Calculated properties

[DFT (LDA)] CrOCl, neutral Cl vacancy in a sheet, 24-atom cell: vertical height h between the lowest and highest atoms = 5.038 angstrom, avg. 1NN radial relaxation around the defect (+ outward, − inward) = 0.009 angstrom, largest host-atom relaxation distance = 0.086 angstrom